compound; method; remark; result
single Ru adatom on the Cu(100) surface alloy with 25 at.% Mg in the outermost layer; r2SCAN+rVV10; "not checked against measurements; the adatom is metastable, as it's lower once it enters or rearranges the surface; the added element's arrangement is assumed"; "hopping diffusion barrier in the easiest direction 0.845 eV; barrier for exchange with a surface atom 0.324 eV"
a single Cu adatom on two layers of pseudomorphic Au on Ru(0001); DFT (PBEsol); "not checked against measurements; the added element's arrangement is assumed"; hopping diffusion barrier in the easiest direction 0.076 eV